Task: estimate the GGA-PBEsol result for Ga$_\text{Al}$ in YRu$_{3}$AlSn (space group P$\bar{6}$m2) (substitution level 1/6).
Answer: DOS near E$_{F}$ (about ±0.4 eV) 1.147 states/eV per atom